First-principles data

With AM05, we obtain for Ta₃W₂Mo₃ [Imm2] (+1% (010) biaxial strain) a density of states within about 0.2 eV of the Fermi energy of 0.533 states/eV per atom.

Calculations on Hf₃Te₄ [R3̄m] with rev-vdW-DF2 yield a mean atomic volume of 26.4 Å3/atom.

With rev-vdW-DF2, we obtain for ZrNI [P4/nmm] a mean atomic volume of 22.0 Å3/atom.

Calculations on C₆N₄ [P4̄3m] with PET-OMat-S+D3(BJ) (machine-learned potential) yield a mean atomic volume of 6.4 Å3/atom.